At the rev-vdW-DF2 level, the reaction Cu(cyclo[CCH2CH2CHCHCH2CH2CH])* → Cu* + cyclo[CCH2CH2CHCHCH2CH2CH]* on Al-terminated θ-CuAl2(001) (remark: this method puts whole depositions too far uphill; the surface itself rearranges) shows a reaction energy at infinite separation of the adsorbed species of -0.02 eV.
At the r2SCAN molecular dynamics level, the recoil ejection of SiF from the surface of Si(100)-(2×1):H surface (one H per dimer atom) after substitution of F for H at 3.4 sites/nm² (1.18 nm² cell, 0 K, one simulation of a 8.689 eV kick along the outward normal to the whole SiF unit, which is anchored by 3 Si-Si bonds and whose Si sits 1.51 Å below the top atom) shows a change in SiF height from 0 to 8.8 fs of 0.51 Å, a change in SiF height from 0 to 19.3 fs of 1.06 Å, a change in SiF height from 0 to 29.8 fs of 1.50 Å, a change in SiF height from 0 to 44.8 fs of 2.02 Å, a change in SiF height from 0 to 61.3 fs of 2.53 Å and a change in SiF height from 0 to 79.3 fs of 3.01 Å.
According to r2SCAN+rVV10, (3-dimethylaminopropyl)dimethylindium adsorbed on bare Cu(111) (coverage 1.14 per nm², reacted: split into InC6H15N (on Cu) and CH3 (on Cu), 1 In-C and 1 In-N bonds opened) (remark: this method missed its lab check; other products may be lower) has an energy of reactive adsorption from the gas phase, negative for exothermic adsorption of -1.94 eV.
At the rev-vdW-DF2 level, the decomposition of chemisorbed or physisorbed CH3C(CH2)CH3 to surface-bound CH3C(CH2)CH2 and H on Al/Rh-terminated RhAl(110) shows a breaking C-H bond distance at the TS of 1.53 Å, a magnitude of the imaginary frequency at the transition state in the rigid-slab approximation of 884 cm⁻¹, a Bader charge on the adsorbate in the transition state (net) of -0.18 e and an E_ZPE(TS) − E_ZPE(IS) of -0.15 eV.
At the r2SCAN on r2SCAN+rVV10 geometries level, one NO molecule in organosilicate glass (SiCOH) with CH2 as a quarter of its bridges (modelled as Si32C16O48H32) (at one cell's bottleneck, in a ring of 8 Si, 2 C and 6 O atoms, centred 1.35 Å from the nearest atom of the undisturbed glass, closest contact O to H 2.33 Å) (remark: not checked against measurements; the glass is a bond-switching model; the search can miss sites where the gas takes an electron or reacts; a lower site may be missing) shows a migration barrier from the lowest-energy site to the highest saddle point on the most favorable path through the glass of 0.68 eV.
At the r2SCAN with HSE06 band edges level, W on Y's site in YAG (Y3Al5O12) in Ia-3d (remark: spin-orbit coupling matters here, and is left out; less sure for a partly filled d or f shell; an unsure finite-size correction; the host's gap may be too narrow) shows a (+3/+2) triple donor level above the valence band of 1.59 eV and a (+3/+2) triple donor level below the conduction band of 4.67 eV.
At the r2SCAN+rVV10 level, the monoclinic P21/c phase of ZrO2 with 12.5% of its cations replaced by silicon atoms grouped on neighbouring sites (Zr28Si4O64 periodic cell, no epitaxial constraint, relaxed lattice) (remark: not checked against measurements; the monoclinic phase is strongly distorted) shows a minimum pseudocubic lattice parameter of 5.093 Å, a bpc (apc ≤ bpc ≤ cpc) of 5.098 Å and a longest pseudocubic lattice constant of 5.372 Å.
At the ωB97M-V//ωB97X-D3(BJ) level, the LaCl(NCO)⁺ + Cl + 2e⁻ channel in electron ionization of gaseous LaCl2(NCO) (remark: not checked against measurements) shows a 0 K thermochemical limit for the reaction of 11.13 eV.
At the transition-state theory on optB88-vdW//r2SCAN+rVV10 level, the reaction C2H3O2* + H2 → AcOH + H* at a full inhibitor layer of acetic acid (bound by AcOH + OH* → C2H3O2* + H2O; 5.7 per nm²) on wurtzite CoO(0001) with 5.7 bridging OH per nm² (a model of cobalt's native oxide) (1.40 nm² cell, gas at 10 Pa) (remark: r2SCAN+rVV10 missed its lab check on layers' densities and losses; this method nearly closes the oxide's gap) shows an EA (Arrhenius) for volatile product desorption at 250 °C of 1.17 eV and a log10 of the desorption rate constant of the gaseous product in s⁻¹ at 250 °C of 6.2.
According to HSE06, an As dangling bond (backed by two Ga and one As) near the interface of Al2O3 on As-terminated GaAs(001) (1.2 Å into the GaAs from interface 1, the upper As-terminated (001) face of GaAs against Al2O3, total charge 0, reaction: As• + H2 → As-H + H) (remark: one path at one site in one model; the dangling bond's spin starts on another atom; the released atom ends up bonded, not free; not checked against measurements) has a reaction energy, ΔE of 0.15 eV.
At the rev-vdW-DF2 level, HNMe2 adsorbed on θ-TaN(0001), with a full layer of NH in the places of the next N (coverage 1.12 per nm², intact) (remark: not checked against measurements; an idealized termination) shows an adsorbate binding energy Eb (more negative = stronger binding) of -0.35 eV.
At the B2GP-PLYP-D3(BJ)//ωB97X-D3(BJ) level, electron-impact ion-pair formation from gas-phase MgBr(NH2) giving Mg(NH2)⁺ and Br⁻ (remark: not checked against measurements) shows a 0 K thermochemical limit for the reaction of 8.08 eV.
At the r2SCAN+rVV10//rev-vdW-DF2 level, an adlayer of NH on Si-terminated CoSi2(111) (1.12 nm² cell) (remark: not checked against measurements) shows an adsorbate formation energy averaged over the layer, 0.9 nm⁻², with chemical potentials set by NH3(g) and H2(g) of 0.42 eV.
At the r2SCAN+rVV10 level, the etch step (*O)2SiF2 + HCl(g) → (*O)SiClF2 + *OH (HCl breaking the Si-O back bond) on a-SiO2 with a surface fluorine concentration of 4.1 at./nm² (at the silicon atom that originally has 1.56 and 1.58 Å Si-F bonds and 1.60 and 1.61 Å Si-O bonds, losing the 1.61 Å bond, 1.45 nm² per cell) (remark: this method missed its lab check on barriers; one patch of a glass that a learned potential made; one site of one small amorphous model; the surface is metastable, as it has a lower form) shows a forward barrier from the adsorbed state of 1.44 eV, a ΔE‡ measured from the separated reactants of 1.16 eV, a reverse barrier height of 0.93 eV and an overall activation barrier ΔE‡ (largest uphill difference between any state and a subsequent one) of 1.44 eV.
According to r2SCAN-D4/SMD//B3LYP-D4 with 12 explicit outer waters, the aqueous equilibrium [Co(NH3)4(H2O)2]³⁺ + NH3 ⇌ [Co(NH3)5(H2O)]³⁺ + H2O (remark: the same calculation in ωB97M-V/SMD missed its lab check; the method's mean absolute error on like measurements is 1.9 log units) has a log10 of the stability constant at 25 °C of 4.0.
At the HSE06 on r2SCAN geometries level, an O atom (bonded to 2 Ga and 1 Zn; 3.43 Å from the defect) at an O vacancy holding one H (charge -1; as H on metal; the missing O was bonded to 3 Ga; nearest metals Ga at 1.9 Å, Ga at 1.9 Å, Ga at 2.3 Å, Zn at 3.2 Å and Ga at 3.3 Å) in amorphous ternary oxide containing gallium and zinc in a mole ratio of 2 to 1 (remark: such values missed their lab check; a learned potential made the glass; metals trap two of the electrons, and in HSE06 such forms are almost never as stable as charge +1) shows a ¹⁷O quadrupolar coupling constant C_Q of 6.23 MHz.